Q: What does transition-state theory on HSE06-D3(BJ)//r2SCAN+rVV10 give for the reaction SiH2Cl* + H* → SiH2* + HCl(g) (elimination from an adsorbed fragment; the group's Cl leaves with the other site's H, and its Si atom bonds to that site) at two bonded surface atoms (Si-SiH2Cl and Si-H) on otherwise H-terminated Si(110) (surface supercell of 1.25 nm²) (remark: not checked against measurements; a lower path may exist)?
A: The log10 of the rate constant of crossing the barrier in s⁻¹ (400 °C) is -7.7, the log10 of the rate constant of crossing the barrier in s⁻¹ (600 °C) is -2.8, the log10 of the rate constant of crossing the barrier in s⁻¹ (800 °C) is 0.2 and the log10 of the rate constant of crossing the barrier in s⁻¹ (1000 °C) is 2.3.

Q: What does transition-state theory on HSE06-D3(BJ)//r2SCAN+rVV10 with a CCSD(T) cluster correction give for the etch step (*O)3Si(CH3) + HF(g) + HF(g) → (*O)2SiF(CH3) + *OH + HF(g) (HF breaking the Si-O back bond, with a second HF as the proton's relay) on amorphous SiO2 with 4.1 Si-CH3 per nm² (at the Si that starts bonded to O at 1.61, O at 1.64, O at 1.66 and C at 1.84 Å, whose 1.66 Å bond breaks, 1.45 nm² cell) (remark: r2SCAN+rVV10 missed its lab check on barriers; may include the release of crowding strain; one patch of a glass that a learned potential made; one site of one small amorphous model)?
A: The log10 of the rate constant of crossing the barrier in s⁻¹ (from the adsorbed state, 25 °C) is -9.6, the log10 of the rate constant of crossing the barrier in s⁻¹ (from the adsorbed state, 250 °C) is -0.9 and the log10 of the rate constant of crossing the barrier in s⁻¹ (from the adsorbed state, 600 °C) is 3.7.

Q: What does transition-state theory on HSE06-D3(BJ)//r2SCAN+rVV10 give for the reaction Cl* + H* → HCl(g) (recombinative desorption) at neighbouring atoms of two dimers in one row (Ge-Cl and Ge-H) on otherwise clean Si(001)-2×1, with its top three layers of Ge (surface supercell of 2.36 nm²) (remark: r2SCAN+rVV10 missed its lab check on barriers; a state with two lone dangling bonds may have a lower, spin-polarized form; the products lie above the transition state)?
A: The log10 of the rate constant of crossing the barrier in s⁻¹ (400 °C) is 3.8, the log10 of the rate constant of crossing the barrier in s⁻¹ (600 °C) is 5.9, the log10 of the rate constant of crossing the barrier in s⁻¹ (800 °C) is 7.2 and the log10 of the rate constant of crossing the barrier in s⁻¹ (1000 °C) is 8.1.